{"compound": "low-cristobalite SiO2 (101) facet carrying trimethylsilyloxy groups at 2.4/nm² and OH at 2.4/nm²", "system": "surface O atom (bonded to H and Si, and to Zr of the adsorbate; 3.4 Å below the adsorbate-free surface's top heavy atom) beside intact adsorbed ZrCl4, coverage 0.61 per nm²", "method": "r²SCAN+rVV10", "remark": "one of several forms of this termination", "bond length d(O-H) [Å]": 0.97, "bond length d(O-Si) [Å]": 1.68, "surface–adsorbate O–Zr bond length [Å]": 2.31}